DFT results

(110) CsCl-type AgLi surface [Pm3̄m, No. 221], 6.7 Å film by LDA (remark: doubtful: it includes the strain energy of another functional's geometry) -> surface energy per unit area 0.8 J/m²
(001) rock salt GaN surface [Fm3̄m, No. 225], 10.7 Å film by r²SCAN+D3(BJ) (remark: doubtful: it includes the strain energy of another functional's geometry) -> surface energy per unit area 1.6 J/m²